Crystal; Space group; System; Functional; Remark; Result
Bi2PdSrO6; R3, no. 146; -; PBEsol+DMFT; -; "largest long-lived d-shell local moment in the paramagnetic state 0.000 Bohr magnetons; largest unscreened (instantaneous) d-shell local moment 1.107 Bohr magnetons"
Al3In2N5; R3m, no. 160; -; r2SCAN meta-GGA; -; "lowest zone-centre optic mode frequency (negative when imaginary) 63.49 cm^-1; ε_∞ (isotropic average) 5.396; n_avg (long-wavelength limit, mean over directions) 2.323"
Nb2Ta2AsN3; Pmm2, no. 25; (001) in-plane biaxial strain of -0.8%; MACE-MPA-0 (machine-learned potential); doubtful: it relaxed to a cell whose proportions differ from the given one's by over 8%; lowest zone-centre optic mode frequency (negative when imaginary) 58.65 cm^-1
NaSrLaBr6; P3; -; DFT (PBEsol); -; "isotropic shear modulus μ (Hill approximation) 15.37 GPa; E_VRH 40.02 GPa; single-crystal elastic constant C11 50.23 GPa; single-crystal elastic constant C12 21.83 GPa; single-crystal elastic constant C13 27.56 GPa"